With r2SCAN ΔSCF on r2SCAN+rVV10 geometries, we obtain for a surface Zr atom (bonded to 6 O, and to N of the adsorbate; 0.9 Å below the adsorbate-free surface's top heavy atom; one of 2 alike) beside intact adsorbed Ti(NMe2)4 on clean m-ZrO₂(1̄11) (adsorption density 0.75 nm⁻²) (remark: its lab check passed, but had no case like this; less sure for a transition metal in a compound) a XPS chemical shift of Zr 3d5/2 from the substrate component of -0.31 eV, a Zr 3d5/2 XPS shift due to initial-state effects, measured from the substrate's own peak of -0.27 eV and a final-state relaxation term in BE(Zr 3d5/2) − BE(substrate Zr 3d5/2) of -0.04 eV. With harmonic transition-state theory on r2SCAN+rVV10//rev-vdW-DF2, we obtain for SiH₃N(CH₃)₂(ads) → N(CH₃)₂(ads) + SiH₃(ads) on Si-terminated WSi₂(112) (tetragonal phase) precovered with 18.5×10¹⁴ W atoms/cm² (cell cross-section 1.24 nm^2) (remark: the same calculation in rev-vdW-DF2 missed its lab check on clean surfaces' barriers; a pose with a barely broken bond is lower; an adsorbed state may be short-lived; it may split as it lands; the barrier may be too high, as the path starts above the reactants' lowest state; the layer is metastable; may be too fast, as any rise to the separated fragments isn't counted; further bonds break past the saddle) a log10 of the forward rate coefficient in s⁻¹ at 200 °C of 1.5, a log10 of the forward rate coefficient in s⁻¹ at 300 °C of 3.5 and a log10 of the forward rate coefficient in s⁻¹ at 400 °C of 4.9. Calculations on the reaction H2* → 2 H* on Si-terminated tetragonal MoSi2(112) precovered with 8.1 Cl per nm² (1.24 nm² cell) with rev-vdW-DF2 (remark: the layer has a lower arrangement that the search missed; the surface itself rearranges; counts from the reactant's rearranged layer; may include a further rebuilding of the surface; DFT didn't follow the whole path) yield a stretched H–H distance of the dissociating bond in the transition state of 0.77 angstrom, a rigid-slab imaginary frequency at the first-order saddle point, given as a positive number of 365 cm-1, a Bader charge on the adsorbate in the transition state (net) of -0.01 e and an E_ZPE(TS) − E_ZPE(IS) of 0.05 eV. With PBEsol with a finer k-mesh on r2SCAN+rVV10 geometries, we obtain for a shorted capacitor of polar (Pca21) Hf0.5Zr0.5O2 (111) between Rh(111) electrodes (6 cation planes thick, ordered alloy, fcc Rh strained to fit the film, abrupt single-domain model, polarization counted from cubic fluorite, with 1/2 F added for each outermost cation at its top interface, polarized toward the top interface) (remark: the same calculation in HSE06 missed its lab check; rough, as the potential in the film isn't linear; the film became distorted at an interface) an EC − EF at the interface that the polarisation points away from of 1.97 eV, an electron SBH at the interface on the head side of the polarization vector of 2.21 eV, a hole Schottky barrier height with polarization pointing away from the interface of 2.13 eV and a hole injection barrier at the electrode to which the polarization points of 1.89 eV. Calculations on the Al vacancy complexed with S substituting for N in wurtzite aluminum nitride (lowest formation energy configuration for each q) with HSE06 hybrid DFT (remark: not checked against measurements) yield a lowest diagonal component of the elastic dipole tensor in its principal axes, for charge state -2 and a Fermi level at the valence band edge (positive if it swells the crystal) of 1.1 eV, an elastic dipole tensor, middle principal component, q = -2, EF at VBM, positive if the defect expands the lattice of 23.6 eV and a maximum eigenvalue of the elastic dipole tensor Pij for q = -2 and EF = E_VBM (positive = expansive) of 25.5 eV. With DFT (PBEsol), we obtain for In solute atom at the [001] symmetric tilt Σ5 (210) grain boundary in face-centred cubic Ir (solute coverage of one atom per 0.83 nm²) (remark: the same calculation in r2SCAN missed its lab check) a segregation energy at the most stable site, relative to a substitutional site in bulk Ir (negative = favorable segregation) of -1.18 eV. With r2SCAN on HSE06 geometries, we obtain for Be on C's site next to S on C's site in C (space group Fd-3m) (charge -1, spin 1/2, about Cs symmetry) a net unpaired spin on all beryllium atoms combined of 0.00 electrons, a net unpaired spin on all carbon atoms combined of 0.74 electrons and a net unpaired spin on all sulfur atoms combined of 0.26 electrons. With HSE06 ΔSCF on r2SCAN+rVV10 geometries, we obtain for an N atom (in C11H24HfN3; bonded to H, 2 C and Hf; donating an H bond to O) of reacted HfCp(NMe2)3 (turned into C11H24HfN3 (with H from the slab, on O)) on Ge(100)-(2×1), with one OH and one H on each dimer, and every OH on the same side of the row (coverage 0.78 per nm²) (remark: its lab check passed, but had no case like this; other products may be lower) a N 1s binding energy (referenced to the vacuum level of the adsorbate-free surface, calibrated to one measured line) of 404.33 eV. Calculations on the reaction SiH3N(CH3)2* → N(CH3)2* + SiH3* on Ru/Si-terminated CsCl-type RuSi(110) precovered with 7.2 Cl per nm² (cell cross-section 0.97 nm^2) with harmonic transition-state theory on r2SCAN+rVV10//rev-vdW-DF2 (remark: the same calculation in rev-vdW-DF2 missed its lab check on clean surfaces' barriers; the barrier may be too high, as the path starts above the reactants' lowest state; the layer rearranges into a higher form than its reference, and a lower one may exist; only an estimate, as no saddle converged; may be too fast, as any rise to the separated fragments isn't counted) yield a common logarithm of the reaction probability per surface collision from the gas phase at 300 °C, layer blocking not included of -21.8. With HSE06-D3(BJ), we obtain for the band of the rock of NH2 bonded to Si (one mode per cell) at the reacting site after the step N-H* + SiMe3(NMe2) → N-SiMe3* + HNMe2 on β-Si₃N₄(101̄0) functionalized with NH₂ at 4.5/nm² and NH at 4.5/nm² (supercell cross-section 1.3 nm²) (remark: such values missed their lab check in r2SCAN+rVV10; the product may have lower forms) a harm. freq. of 945 cm-1. Calculations on an O atom (bonded to 2 In, 1 Ga and 1 Zn at 1.88 to 2.53 Å) in amorphous InGaZnO_x (In/Ga/Zn molar ratio 3/1/1) (quenched structure 6, no defects) with r2SCAN with semicore states (remark: such values missed their lab check; a learned potential made the glass; the sign means little, as η is near 1) yield a C_Q(¹⁷O) of 2.82 MHz. With transition-state theory with Eckart tunneling on PW6B95-D3(BJ)//ωB97X-D3(BJ), we obtain for the gas-phase protolysis Ru(CH3)Cp(CO)2 + N2H4 → Ru(NH2NH)(CH3)(CO)2 + CpH (remark: the same calculation in ωB97M-V missed its lab check on rates) a log10 of the high-pressure-limit rate constant (cm³ molecule⁻¹ s⁻¹) at 100 °C of -30.3, a log10 of the high-pressure-limit rate constant (cm³ molecule⁻¹ s⁻¹) at 200 °C of -27.1, a log10 of the high-pressure-limit rate constant (cm³ molecule⁻¹ s⁻¹) at 300 °C of -24.9 and a log10 of the high-pressure-limit rate constant (cm³ molecule⁻¹ s⁻¹) at 400 °C of -23.4. With LC-ωPBE-D3(BJ)/SMD//B3LYP-D4 with no outer waters, we obtain for the aqueous conversion of [Fe(C2H4NO2)3] (distorted octahedral, sextet, ligand bound by 3 amine N and 3 carboxyl O) to [Fe(C2H4NO2)2(C2H5NO2)(OH)] (octahedral, sextet, ligand bound by 2 amine N and 3 carboxyl O, protonated at amine N) (balanced by liquid water; ligand, in any protonation state: glycinate) (remark: not checked against measurements) a ΔG⦵ at 25 °C of 27.5 kJ/mol. Calculations on gaseous GeH2(NMe2)2 (name: bis(dimethylamino)germane) with CCSD(T)//ωB97X-D3(BJ) (remark: not checked against measurements) yield an ionisation energy (vertical) of 8.16 eV and an adiabatic ionization potential of 7.51 eV. With RPBE on r2SCAN geometries, we obtain for Pt diffusing by the vacancy mechanism in molybdenum monocarbide (space group P6̄m2, #187) (occupying the C lattice site, associated with a missing C atom) (remark: not checked against measurements; an upper bound; activation energies built on it missed their lab check) an Em in the (001) plane of 2.98 eV, an upper bound on the migration barrier for three-dimensional diffusion of 4.04 eV and an energy of the highest solute–vacancy exchange transition state above the lowest-energy solute–vacancy pair of 1.57 eV. Calculations on a P vacancy decorated with H near the interface of a pseudomorphic In₀.₅Ga₀.₅As layer on InP(001) (2.3 angstroms inside the InP from interface 1) with HISS (remark: one site in one model; not checked against measurements) yield a passivation reaction energy relative to H₂ molecules, with the Fermi level at In₀.₅Ga₀.₅As midgap (negative if exothermic) of 0.06 eV.